DFT results

## TiPrN₂ (No. 166), (101̄4) facet
the study of adsorption in HSE06+D4 (starting from r2SCAN's structures) results
adsorption energy of hydrogen from HSE06 with the D4 dispersion correction: -0.60 eV
adsorption energy of nitrogen from HSE06 with the D4 dispersion correction: 0.45 eV
E_ads(H) − E_ads(N) (HSE06+D4): -1.05 eV

## HfCu₄Te₄ (No. 121), (101) facet
the study of adsorption in HSE06+D4 (starting from r2SCAN+rVV10's structures) results
remark: at this coverage
adsorption energy of hydrogen from HSE06 with the D4 dispersion correction: 0.80 eV